DFT results

Q: What does DFT-HSE06 give for Mn on Al's site in wurtzite AlN [P63mc] (charge +1, spin 3/2, about Cs symmetry, nucleus: Mn with 4 N at 1.87 to 1.90 Å, part of the defect and with the most spin) (remark: not checked against measurements)?
A: The ⁵⁵Mn quadrupole coupling constant C_Q is 74.4 MHz and the asymmetry parameter η is 0.88.

Task: estimate the DFT-HSE06 result for a defect pair of manganese at the gallium position and lithium at the gallium position in GaN (charge +1, spin 1/2, about Cs symmetry, nucleus: Mn with 4 N at 1.72 to 1.83 Å, part of the defect and with the most spin) (remark: not checked against measurements; the ground state is unsure; may not be the lowest state of this charge; may be spin-contaminated).
Answer: ⁵⁵Mn quadrupole coupling constant C_Q 14.5 MHz and asymmetry parameter η 0.74

Q: What does PBEsol on HSE06 geometries give for a defect pair of an interstitial manganese atom and a substitutional gallium atom in Si (charge 0, spin 2, about Cs symmetry, nucleus: Mn with 9 Si at 2.45 to 2.80 Å and 1 Ga at 2.49 Å, part of the defect and with the most spin) (remark: not checked against measurements)?
A: The ⁵⁵Mn quadrupole coupling constant C_Q is -21.0 MHz.